Crystal & Theory & Remark & d$_{TS}$(Al-C), breaking bond [angstrom] & Imaginary frequency of the transition state (magnitude, rigid slab) [cm^-1] & net Bader charge on the adsorbate in the activated complex [e] & Zero-point energy correction to the forward activation energy [eV] \\
\hline
the reaction Al(CH3)Cl* → AlCl* + CH3* on Al-terminated NiAl(100) & rev-vdW-DF2 & - & 3.27 & 61 & -0.95 & -0.03 \\
the reaction Al(C2H5)(EtCp)* → Al(EtCp)* + C2H5* on Al-terminated Ni2Al3(10-11) & rev-vdW-DF2 & the barrier may be too low, as DFT didn't follow the whole path; the barrier may be far too high, as the path may not begin at the reactant's lowest pose & 2.64 & 22 & -0.86 & 0.00 \\